CsScMo2O8 (P-3m1, #164), molybdenum on the scandium site by r2SCAN with HSE06 band edges (remark: further charges may be stable) → transition level above valence band (+3/+2) 1.38 eV, transition level below conduction band (+3/+2) 3.83 eV, transition level above valence band (+2/+1) 2.22 eV, transition level below conduction band (+2/+1) 2.98 eV, transition level above valence band (+1/0) 3.11 eV, transition level below conduction band (+1/0) 2.09 eV
Zn2Sn2AsP3 (C2), interstitial H by r2SCAN with HSE06 band edges → transition level above valence band (+1/-1) 1.07 eV, transition level below conduction band (+1/-1) 0.32 eV
MgHgCd2Se4 (I-42m), Li on Cd's site, in the growth that favours it most by r2SCAN+rVV10 with HSE06 band edges → formation energy with Fermi level in mid gap 0.44 eV
Pt3In2 (P6_3/mmc, #194), (0001) face, In termination above 3 Pt by r²SCAN → tensile surface stress averaged over directions 2.2 N/m
Al17O21N3 (P1) by r2SCAN with HSE06 band edges → p type limit above valence band 3.18 eV, n type limit below conduction band 1.50 eV
YOF (Pnma, #62), sulfur substitutional on fluorine by r2SCAN with HSE06 band edges (remark: further charges may be stable) → transition level above valence band (+3/+1) 1.35 eV, transition level below conduction band (+3/+1) 5.31 eV, transition level above valence band (+1/-1) 2.19 eV, transition level below conduction band (+1/-1) 4.47 eV
Pb2CeCl8 (C2/m, #12) by r2SCAN+rVV10 → volume 29 Å³ per atom
Tb3Al2 (P4_2/mnm, #136), (101) face, Tb termination above Al by r²SCAN → outer atoms move out from slab middle (Tb) -0.10 Å
TlPdH2F8 (P-1) by r2SCAN+rVV10 → layer electron affinity 6.59 eV, layer thickness between outermost nuclei 2.61 Å, layer spacing in the crystal 3.60 Å, shortest contact between layers 2.55 Å
Sr3ScCrO6 (R-3c, #167), Cr and Sc on each other's sites, charge: 0 by r2SCAN+U → energy to exchange two nearby atoms 1.51 eV
ScSnO2 (R-3m, #166), (10-11) face, a half-occupied layer of Sn termination above O by r²SCAN → tensile surface stress averaged over directions 1.0 N/m
cubic La2O3 (Ia-3, #206), oxygen self-interstitial, at the defect's most favorable μ limit by r2SCAN with HSE06 band edges → formation energy with Fermi level in mid gap -0.50 eV
AlSiO3 (P-31m), C on O's site by r2SCAN with HSE06 band edges → unpaired electrons (charge +2) 0.00, unpaired electrons (charge +1) 1, unpaired electrons (charge 0) 0.00, unpaired electrons (charge -1) 1, unpaired electrons (charge -2) 0.00
Li2SnSe3 (Cc, #9), selenium monovacancy, 4a site at (0.12, 0.1, 0.37) by r2SCAN+rVV10 with HSE06 band edges (remark: further charges may be stable) → unpaired electrons (charge +2) 0.00, unpaired electrons (charge +1) 1, unpaired electrons (charge 0) 0.00
BaSiO3 (R-3m, #166), oxygen self-interstitial by r2SCAN with HSE06 band edges (remark: further charges may be stable) → transition level above valence band (0/-2) 2.48 eV, transition level below conduction band (0/-2) 2.83 eV
MoTeO6 (R-3, #148), tellurium monovacancy by r2SCAN with HSE06 band edges (remark: further charges may be stable) → unpaired electrons (charge +2) 0.00, unpaired electrons (charge 0) 0.00, unpaired electrons (charge -2) 2, unpaired electrons (charge -6) 0.00